Calculated properties

harmonic transition-state theory on optB88-vdW//rev-vdW-DF2 run on splitting of CH2CC* into CH2* and C2* on the Ni2Al3(10-11) surface with aluminum as the outermost layer (remark: the same calculation in rev-vdW-DF2 missed its lab check on barriers) finished: log10 of the forward rate constant in s⁻¹ (200 °C) = 0.8, log10 of the forward rate constant in s⁻¹ (300 °C) = 3.0, log10 of the forward rate constant in s⁻¹ (400 °C) = 4.5, log10 of the backward rate constant in s⁻¹ (300 °C, per site at unit coverages) = 3.1
HSE06 (relaxed in HSE06) + transition-state theory with r²SCAN prefactors run on oxygen vacancy, low-density amorphous InGaZnO4, 5.53 g/cc, structure 3, 168 atoms per cell (remark: a learned potential made the glass; not checked against measurements; corrected for the glass's own relaxation) finished: log10 of the defect's diffusivity in cm²/s (at 100 °C, Fermi level at the conduction band minimum, with trapping at charge 0) = -17.9, log10 of the defect's diffusivity in cm²/s (at 200 °C, Fermi level at the conduction band minimum, with trapping at charge 0) = -14.4, log10 of the defect's diffusivity in cm²/s (at 300 °C, Fermi level at the conduction band minimum, with trapping at charge 0) = -12.2, log10 of the defect's diffusivity in cm²/s (at 400 °C, Fermi level at the conduction band minimum, with trapping at charge 0) = -10.6
HSE06 run on gallium(III) arsenide (GaAs), O–Si defect pair (O_{As}–Si_{Ga}), charge -1, spin 1/2, about Cs symmetry, nucleus: Ga with 4 As at 2.44 to 2.46 Å, 4.37 Å from the atom with the most spin, mean of 2 alike (remark: this charge is never the stable one; the isotropic part lacks core polarization) finished: isotropic ⁶⁹Ga hyperfine coupling a = 80.3 MHz, axial ⁶⁹Ga hyperfine coupling b (A∥ = a + 2b) = 2.48 MHz
LDA run on BaZrO3-based perovskite alloy with 1 La on the Ba sublattice and 1 N on the O sublattice per 8 formula units, lowest-energy configuration found, zero stress, space group P1, pseudocubic axes with a ≤ b ≤ c (remark: the same calculation in PBEsol on the r2SCAN+rVV10 structure missed its lab check) finished: optical permittivity along a = 5.08, optical permittivity along b = 5.08, optical permittivity along c = 5.34
TASK run on near-interface oxygen interstitial in SiO2/4H-SiC(11-20), within amorphous SiO2, 0.6 Å off interface 1, attached to 2 Si in charge state q = +2, to 2 Si in charge state q = -2 (remark: one site in one model; a metastable level in HSE06; its rebonding leaves an atom further out short of a bond; the defect moves or rebonds away from this site; its depth differs with its charge; the same calculation in HSE06 missed its lab check) finished: transition level above valence band of 4H-SiC (0/-1) = 2.20 eV
r²SCAN + T-matrix and Boltzmann transport run on α-aluminum oxide, Ni interstitial defect (Ni_{i}), charge q = 0, n_def = 1×10²⁰ cm⁻³ (remark: this method missed its lab check) finished: mean phonon-defect scattering rate from the force-constant change alone (2 THz) = 3.6 ns⁻¹, mean phonon-defect scattering rate from the force-constant change alone (3 THz) = 38 ns⁻¹, mean phonon-defect scattering rate from the force-constant change alone (4 THz) = 210 ns⁻¹, mean phonon-defect scattering rate from the force-constant change alone (6 THz) = 160 ns⁻¹, mean phonon-defect scattering rate from the force-constant change alone (8 THz) = 160 ns⁻¹, mean phonon-defect scattering rate from the force-constant change alone (12 THz) = 170 ns⁻¹
r²SCAN+rVV10//rev-vdW-DF2 run on Ir(CH2CHCH2)(CO)3* → Ir(CO)3* + CH2CHCH2* on Ir(211) precovered with 5.5 H atoms/nm², simulation cell of 1.82 nm² in the surface plane (remark: the same calculation in rev-vdW-DF2 missed its lab check on clean surfaces' barriers; the barrier may be far too high, as the path may not begin at the reactant's lowest pose) finished: energy of the transition state relative to the gas-phase reactant = -3.34 eV, energy of the transition state less that on the clean surface, both relative to the gas = 1.05 eV
r2SCAN run on H diffusion along the Σ5 (210)[001] symmetric tilt grain boundary in fcc Al (remark: this method missed its lab check) finished: segregation energy from its most stable site in bulk Al (negative if bound) = -0.35 eV